Calculations on K4BeP2 (R-3m) with r²SCAN+rVV10 yield a computed band gap of 1.53 eV.
Calculations on GaHf2SbTe2 (P-4m2, #115) with DFT (PBEsol) yield a resistivity at 300 K of 38.5 μΩ cm.
With DFT (r2SCAN), we obtain for IrAsSe (Pmn2_1, #31) an energy of formation of -0.59 eV per atom.
Calculations on AuPbBi (F-43m) with DFT (PBEsol) yield a logarithmic mean energy of the phonons that couple, with spin-orbit coupling of 5.3 meV, a London penetration depth without defects, with spin-orbit coupling of 56 nm, a coherence length without defects, with spin-orbit coupling of 548 nm, a spread of the superconducting gap over the Fermi surface, with spin-orbit coupling of 16 % and a product of λ and the phonons' mean square energy, with spin-orbit coupling of 31 meV².
With DFT (PBEsol), we obtain for YBiCu2S4 (P3m1, #156) an electronic permittivity of 13.80, a lowest optical vibration at Γ of 29 cm⁻¹, a highest vibration at Γ, with the longitudinal shift of 350 cm⁻¹ and a frequency of Cu in step with its own copies of 121 cm⁻¹.
Calculations on TiTaOs2 (Fm-3m, #225) with DFT (r2SCAN) yield a net moment of 0.00 μB per atom.
Calculations on LaRePdH9 (P-6m2, #187) with DFT (PBEsol) yield a net moment of 0.00 μB per atom.
With DFT (r2SCAN), we obtain for TlAsF6 (R-3, #148) an energy of formation of -2.34 eV per atom.
Calculations on Cs3Sn2Sb2Br (Fmmm, #69) with DFT (r2SCAN) yield a strongest Raman line above 50 cm⁻¹ of 114 cm⁻¹, a scattering efficiency of the strongest Raman line above 50 cm⁻¹ of 6134.1 10⁻⁹ per cm and steradian, a scattering efficiency of all the Raman lines above 50 cm⁻¹, longitudinal ones aside of 13253.1 10⁻⁹ per cm and steradian, a share of the strongest Raman line in the spectrum's area of 46 % and a highest vibration at Γ, without the longitudinal shift of 213 cm⁻¹.
With r²SCAN+rVV10, we obtain for Cs2PdPb6 (P-62m, #189) an energy of formation of -0.22 eV per atom.
With r²SCAN, for the best-conducting or the mean polarisation, we obtain for YCuSi (P6_3/mmc, #194) (wavelength: 633, thickness: 10) an energy of the lowest plasmon for the best-conducting or the mean polarisation of 15.03 eV.
With hybrid DFT (HSE06), we obtain for SrSnO3 (Imma, #74) a computed band gap of 3.47 eV. In the lab, SrSnO3 (orthorhombic perovskite, Pnma) shows a band gap of 4.27 eV (indirect).
With r²SCAN with independent particles and HSE06's gap, where absorption reaches 1 per μm, we obtain for β-SbO2 (C2/c, #15) (remark: by direct transitions alone, 0.49 eV above the indirect gap) a photon energy at which absorption reaches 1 per μm of 4.00 eV.
Calculations on Nb3Co2B6 (C2/m, #12) with DFT (r2SCAN) yield a volume of 9.5 Å³ per atom.
Calculations on Rb2PbF6 (P31c, #159) with DFT (r2SCAN) yield a density of 5.00 g/cm³, an energy above competing phases of 18 meV/atom and a cohesive energy of 3.68 eV/atom.
With DFT (r2SCAN), we obtain for TiOF2 (Pm, #6) a static permittivity of 30.4.